Calculated properties

When cleavage fracture on a (01-12) plane decorated with Sc_Al substitutional defects in Al2O3 in R-3c, no. 167 (corundum-type structure, 2.05 Sc per nm² or 1 per 2 primitive cells of the plane, neutral cell, cut between atomic planes 1.35 Å apart, with O outermost on both sides) is calculated with r²SCAN (remark: on a k-mesh that may miss the band edges), the calculated band gap at a rigid opening of 2.2 Å is 3.13 eV.

When the C adatom on the (111) surface of Rh in Fm-3m, no. 225 (unreconstructed stepped (332) surface, 12.3 Å wide terraces, close-packed B steps with triangular microfacets, C adsorbed in hcp hollows at the terrace center every 8.0 Å parallel to the step, each bound to 3 terrace Rh) is calculated with GGA-PBEsol, the vertical distance above the unrelaxed terrace plane is 0.97 angstrom and the shortest carbon-rhodium distance is 1.89 angstrom.

When Cl transfer to the surface (CoCl2* → CoCl* + Cl*) on the Si-terminated CoSi2(111) slab with a preadsorbed I layer of 6.3 atoms nm⁻² (surface cell area 1.12 nm²) is calculated with harmonic transition-state theory on r2SCAN+rVV10//rev-vdW-DF2 (remark: the same calculation in rev-vdW-DF2 missed its lab check on clean surfaces' barriers; the layer has a lower arrangement that the search missed; the saddle has no imaginary mode on a rigid slab; counts from the reactant's rearranged layer; the top may be too high, as its layer is in a higher form than the reactant's), the log10 of the reverse rate constant in s⁻¹ at 300 °C, per site at unit coverages is 0.9 and the base-10 logarithm of the reaction probability per incident gas molecule at 300 °C, if not blocked by the layer is 0.0.

When As on Si's site next to interstitial N in diamond cubic Si in Fd-3m (net spin 0 μB at charge +2 and 1 μB at charge +1) is calculated with DD-r2SCAN (remark: one charge is never the lowest (negative U); the pair isn't bound at some charges), the configuration coordinate displacement ΔQ for the +2/+1 transition is 1.41 amu^½ Å and the max. atomic displacement, +2/+1 is 0.23 angstrom.

When the point defect La_Hf in polar orthorhombic HfO2 in Pca21, no. 29 (charge +1, spin 1, about C1 symmetry, nucleus: Hf with 7 O at 2.02 to 2.23 Å, 2.19 Å from the atom with the most spin) is calculated with HSE (remark: a lower, rearranged state exists; the defect's images may have set the spin's place; the electron may be partly the host's own; the isotropic part lacks core polarization), the ¹⁷⁷Hf A-tensor eigenvalue of smallest magnitude is -10.9 MHz, the ¹⁷⁷Hf A-tensor eigenvalue of intermediate magnitude is -11.5 MHz and the hafnium-177 hyperfine interaction tensor eigenvalue farthest from zero is -12.4 MHz.

When the reaction Zr(OCH3)2* + F* + CH3OH(g) → Zr(OCH3)3* + HF(g) at a top Zr atom (originally bonded to 6 F) on ZrF4(-111) in the β phase (1.80 nm² surface cell) is calculated with HSE06-D3(BJ)//r2SCAN+rVV10 (remark: not checked against measurements; a state may be metastable), the reaction energy of the ligand's uptake is 0.39 eV.

We ran binary-encounter-Bethe (BEB) theory on G0W0 levels//ωB97X-D3(BJ) on gaseous c-C5F10 (name: decafluorocyclopentane) (remark: this method missed its lab check) and found that its maximum total ionisation cross section by electron impact is 18.3 Å².

When missing O atom with F added, near the boundary of amorphous La2O3 on amorphous SiO2 (z = 1.8 Å into amorphous La2O3, with z = 0 at interface 1) is calculated with HISS (remark: one site in one model; a metastable level in HSE06; the glass itself may hold the carrier; the same calculation in HSE06 missed its lab check), the (0/-1) charge transition level above the a-La2O3 VBM is 4.89 eV.

When a Ga atom (neighbours O at 1.90, 1.91, 1.93 and 1.94 Å; H at 1.71 Å; nearest metal Ga at 2.84 Å; 1.71 Å from the defect) at an O vacancy with one H 2.9 Å away (charge -1; as H on metal; the missing O was bonded to 4 Ga; the metals nearest to the vacant site are Ga at 1.4 Å, Ga at 1.5 Å, Ga at 2.4 Å, Ga at 3.5 Å and Ga at 3.8 Å) in amorphous In-Ga mixed oxide with a molar In-to-Ga ratio of 1:5 is calculated with HSE06 on r2SCAN geometries (remark: such values missed their lab check; a learned potential made the glass; metals trap two of the electrons, and in HSE06 such forms are almost never as stable as charge +1; the sign means little, as η is near 1), the ⁷¹Ga quadrupole coupling C_Q (eQV_zz/h) is -17.6 MHz and the asymmetry parameter of the nuclear quadrupole interaction is 0.87.

When an O atom (bonded to 2 Ga; 1.32 Å from the defect) at an O vacancy with two H 2.7 and 4.2 Å away (charge +2; as one H on metal and a hydroxyl; the missing O was bonded to 3 Ga; the metals nearest to the vacant site are Ga at 2.0 Å, Ga at 2.1 Å, Ga at 2.4 Å, Ga at 2.8 Å and Ga at 3.4 Å) in amorphous Ga-Zn mixed oxide with a molar Ga-to-Zn ratio of 5:1 is calculated with LAK on r2SCAN geometries (remark: such values missed their lab check; a learned potential made the glass), the C_Q (e²qQ/h) of ¹⁷O is 4.47 MHz.

When Si-doped Σ5 (310)[001] symmetric tilt grain boundary of bcc Ta (1 solute atom per 1.04 nm²) is calculated with RPBE (remark: only its sign in r2SCAN was checked against measurements; the cut leaves faces that lie above the crystal's plain ones), the Δ(2γ_int) per solute atom in the Rice-Wang model, solute in the as-cleaved position (negative = embrittling) is -0.56 eV.

When the point defect C_Be in wurtzite BeO in P63mc, no. 186 (defect charge -2, off-center C resembling an interstitial next to a vacancy, scattering by free carriers excluded, mean over crystal directions) is calculated with PBEsol (partly with r2SCAN force constants) + T-matrix and Boltzmann transport (remark: the same calculation in r2SCAN missed its lab check on dopants that give free carriers; the defect's scattering is probably a little low), the defect concentration for a 10% reduction in lattice thermal conductivity at 300 K is 4e+18 cm^-3 and the defect concentration for a 50% reduction in lattice thermal conductivity at 300 K is 4.5e+19 cm^-3.

When an added Si atom (bonded to 3 N at 1.68 to 1.70 Å; 1.3 Å into the GaN from the interface at the Ga face (0001) of GaN) at a Ga dangling bond (backed by three N) with Si in place of the Ga (charge +2; 1.3 Å into the GaN from the interface at the Ga face (0001) of GaN) in a stack of SiO2 on polar GaN surfaces is calculated with HSE (remark: one small model of the interface), the net charge on Si from ground-state IAO population analysis is 1.51 e.

We ran r2SCAN on HSE06 geometries on C on O's site next to Cl on O's site in monoclinic ZrO2 in P21/c (charge -2, spin 1/2, on the O site with 4 Zr at a mean 2.21 Å and the O site with 3 Zr at a mean 2.09 Å, about C1 symmetry, nucleus: Zr with 6 O at 2.11 to 2.28 Å and 1 Cl at 2.41 Å, with the most spin) and found that its integrated spin magnetization in the atom's Voronoi volume is 0.348 electrons.

We ran r2SCAN+rVV10 on Ge(100)-p(2×2) + 9.4 Cl/nm², adsorbed on the bare buckled-dimer surface (1.28 nm² surface cell) (remark: a rebuilt layer, which a real surface needn't reach) and found that its mean Bader charge of lifted surface Ge bonded to 2 Cl from the added atoms, before modification is 0.03 e and its average Bader charge after modification on lifted surface Ge bonded to 2 added Cl is 0.98 e.

We ran RPBE on r2SCAN geometries on the point defect Pd_Si in ZrSi2 in Cmcm, no. 63 (most favorable crystallographically distinct site, rich conditions limited only by the pure elements or spontaneous vacancies, no other intermetallics or compounds included) (remark: not checked against measurements) and found that its solution energy of Pd under Zr-rich conditions, relative to bulk Pd is -1.44 eV and its solution energy of Pd under Si-rich conditions, relative to bulk Pd is -0.61 eV.

When Sn interstitial in a-Ta3N5 (Fermi level in the centre of the gap) is calculated with HSE06 on r2SCAN geometries (remark: not checked against measurements; a learned potential made the glass), the stable charge state q is 4 e.

When Si-C cleavage by F⁻(aq) in SiF3-CH2CH2SiH3 (cluster model for SiC or SiCO) (associative pathway, 3 additional explicit waters, etchant concentration 1 mol/L) is calculated with LC-ωPBE-D3(BJ)/SMD//B3LYP-D4 (remark: this method missed its lab check), the Gibbs energy of activation at 25 °C taken as the largest increase from the reactants or any preceding minimum on or off the reaction path is 126.9 kJ/mol and the log10 of the reaction rate per bond in 1/s from the Eyring equation at 25 °C with 1 M etchant is -9.4.

We ran harmonic transition-state theory on optB88-vdW//rev-vdW-DF2 on HCOOH(ads) → HCO(ads) + OH(ads) on EtCp-precovered Ir(211) (1.6 (EtCp) per nm²) (surface cell area 1.82 nm²) (remark: the same calculation in rev-vdW-DF2 missed its lab check on clean surfaces' barriers) and found that its log10 kf(200 °C) in s⁻¹ is 6.9, its log10 kf(300 °C) in s⁻¹ is 7.9, its log10 kf(400 °C) in s⁻¹ is 8.6 and its log10 of the reverse rate constant in s⁻¹ at 300 °C, per site at unit coverages is 0.4.

We ran HISS on an O vacancy in amorphous In-Ta oxide (In:Ta = 5:1) (remark: a learned potential made the glass; not checked against measurements; single trapped electrons weren't searched, and may be lower in hybrids; at some sites another trap is over 1 eV lower) and found that its σ of the (+2/0) transition level over sites, same site for both charge states is 0.41 eV.

When Cl at the Σ19 (331)[1-10] symmetric tilt grain boundary in fcc Cu (0.9 solute atoms/nm²) is calculated with GGA-PBEsol (remark: the same calculation in r2SCAN missed its lab check), the segregation energy at the most favorable segregation site, referenced to the lowest-energy bulk Cu site (negative means segregation is favorable) is -0.91 eV.

We ran ωB97X-D3(BJ) on the protolytic elimination of HCl from SiH2Cl2 + CH3CH2OH to form SiH2ClOCH2CH3 in the gas phase and found that its ΔSr(T = 298 K, P = 1 bar) is -12.3 J/(mol K) and its ΔZPE of reaction is -9.3 kJ/mol.

We ran r²SCAN on diffusion of the pair of substitutional Ta and a vacancy on Si sites along the (112)[1-10] symmetric tilt grain boundary in C11b MoSi2 (remark: not checked against measurements) and found that its segregation energy relative to the same defect in bulk MoSi2 (negative = favourable) is -2.76 eV.

When a 2-atom Bi cluster on Ru(0001), with a full layer of H in fcc hollows (lowest form found, unreacted with the surface) is calculated with RPBE (remark: the same calculation in r2SCAN+rVV10 missed its lab check), the per-atom atomization energy of the supported cluster, to free atoms and the bare surface is 2.21 eV.

When an O atom (bonded to 1 In and 3 Zn; 2.98 Å from the defect) at an O vacancy holding one H (charge +1; as H on metal; the missing O was bonded to 2 In and 2 Zn; nearest metals Zn at 2.0 Å, In at 2.1 Å, Zn at 2.1 Å, In at 2.5 Å and Zn at 2.9 Å) in amorphous In-Zn mixed oxide with a molar In-to-Zn ratio of 1:2 is calculated with r²SCAN (remark: not checked against measurements; a learned potential made the glass; without the cell's charged background, about 0.2 eV higher per unit of positive charge; with the core hole its sign may differ), the O 1s binding energy shift in the initial-state approximation, relative to the O mean in the pristine film is 0.20 eV and the initial-state O 1s core-level binding energy shift relative to the same atom in the defect-free structure is -0.07 eV.

We ran rev-vdW-DF2 on the reaction Sc(N(CH3)2)3* → Sc(CH3NCH2)(N(CH3)2)2* + H* on Sc/Si-terminated ScSi(010) (axes c < a < b) (remark: the barrier may be too low, as DFT didn't follow the whole path) and found that its transition-state C–H bond length for the bond being broken is 1.60 angstrom, its ν‡ (magnitude of the imaginary frequency, fixed slab) is 976 cm-1, its net QTAIM charge on the adsorbate in the transition state is -1.13 e and its ZPE(TS) − ZPE(reactant state) is -0.17 eV.

We ran ωB97X-D3(BJ) on the homogeneous gas reaction in which Ir(CH2CHCH2)(CO)2 oxidatively adds H2O to afford IrH(CH2CHCH2)(OH)(CO)2 and found that its Hirshfeld stockholder charge of the first reactant's iridium atom is 0.00 e, its length of the reacting O–H bond in the second reactant is 0.96 angstrom, its MBO of the reacting O–H bond in reactant 2 is 1.00 and its Hirshfeld charge of the oxygen atom in the second reactant is -0.33 e.

We ran HISS + transition-state theory with a kT/h prefactor on an O vacancy near the Al2O3/4H-SiC(0001) interface (0.8 Å into the amorphous Al2O3 from interface 1, the Si face, (0001), of 4H-SiC against Al2O3, total charge +2, reaction: H in the O vacancy + H on a nearby anion → the vacancy + H2) (remark: one path at one site in one model; not checked against measurements) and found that its log10 of the ZPE-corrected forward rate constant in s⁻¹ at 125 °C is 3.2, its log10 of the ZPE-corrected forward rate constant in s⁻¹ at 400 °C is 7.4, its log10 of the ZPE-corrected reverse rate constant in s⁻¹ at 125 °C is 7.2 and its log10 of the ZPE-corrected reverse rate constant in s⁻¹ at 400 °C is 9.8.

We ran r²SCAN on a nearest-neighbor Mn_Ga–Ca_Ga pair in wurtzite GaN (spin-polarized, total moment 4 μB at charge state -1 and 5 μB at charge state -2) (remark: the pair isn't bound at some charges; from an extrapolated curve; such barriers missed their lab check, and real ones can be far lower) and found that its classical hole capture barrier at charge -2 from the configuration coordinate diagram is 1.41 eV.

We ran transition-state theory with Eckart tunneling on CCSD(T)//ωB97X-D3(BJ) on the protolytic elimination of CH3OH from SiF(OCH3)3 + HF to form SiF2(OCH3)2 in the gas phase (remark: the same calculation in ωB97M-V missed its lab check on rates) and found that its log10 of the bimolecular rate constant in cm³/(molecule·s) at 100 °C (high-pressure limit) is -22.3, its log10 of the bimolecular rate constant in cm³/(molecule·s) at 200 °C (high-pressure limit) is -20.4, its log10 of the bimolecular rate constant in cm³/(molecule·s) at 300 °C (high-pressure limit) is -19.1 and its log10 of the bimolecular rate constant in cm³/(molecule·s) at 400 °C (high-pressure limit) is -18.2.

We ran HISS on an O vacancy near the interface of amorphous La2O3 on amorphous HfO2 (2.2 Å into the amorphous HfO2 from interface 2, at a site bonded to 4 Hf) (remark: one site in one model; the glass itself may hold the carrier; the same calculation in HSE06 missed its lab check) and found that its (0/-2) charge transition level above the a-La2O3 VBM is 4.64 eV.

We ran r2SCAN+rVV10 on amorphous Si2N2O functionalized with 1.7 NH2, 3.4 OH and 3.4 NH nm⁻², plus 6.8 adsorbed HF nm⁻² (1.18 nm² surface cell) (remark: a rebuilt layer, which a real surface needn't reach; from a provisional projection; one patch of a glass that a learned potential made; the starting surface has a lower form) and found that its mean ICOHP for H-N pairs where the added H binds to 1 N is -9.01 eV and its avg. H-N bond order from ICOBI, added H on 1 N is 0.85.